First-principles data

Compound, Space group, Case, Theory, Remark, Result
one F atom on an unsupported h-BN monolayer with a 21.8° misorientation tilt boundary of five- and seven-membered rings bearing B–B bonds, -, "after relaxation the defect differs on its two sides, one called upper", transition-state theory on rev-vdW-DF2 on r2SCAN+rVV10 geometries, "not checked against measurements; bonds of the sheet break open; rough, by a factor of ten or more; no tunnelling", "log10 of the rate of crossing the barrier through the sheet in s⁻¹ (from where it lands from above, 25 °C) -44.0; log10 of the rate of crossing the barrier through the sheet in s⁻¹ (from where it lands from above, 400 °C) -12.6"
interstitial H in amorphous In-Ga oxide (In:Ga = 1:5), -, 180-atom sample no. 4, r2SCAN + transition-state theory, "a learned potential made the glass; the activation energy is too high, to judge by measurements", "log10 of the defect's diffusivity in cm²/s (charge +1, at 100 °C) -18.2; log10 of the defect's diffusivity in cm²/s (charge +1, at 200 °C) -14.6; log10 of the defect's diffusivity in cm²/s (charge +1, at 300 °C) -12.3"
zinc-blende GaAs, F-43m, "Te on As's site next to a vacancy of Ga, charge 0, spin 1, about C3v symmetry, nucleus: As with 4 Ga at 2.45 to 2.47 Å, 4.11 Å from the atom with the most spin, mean of 3 alike", DD-PBE0 on HSE06 geometries, the ground state is unsure; probably depends on the cell's size; the isotropic part lacks core polarization, isotropic ⁷⁵As hyperfine coupling a 3.21 MHz; axial ⁷⁵As hyperfine coupling b (A∥ = a + 2b) 6.17 MHz
bixbyite In2O3, Ia-3, "Hf on In's site next to a vacancy of O, on the In site with 6 O neighbours at a mean 2.19 Å, net spin 1 μB at charge +2 and 0 μB at charge +1", DD-r2SCAN, the pair isn't bound at some charges; the host also self-traps holes; such values missed their lab check, emission width at 0 K (hole capture at charge +1) 0.42 eV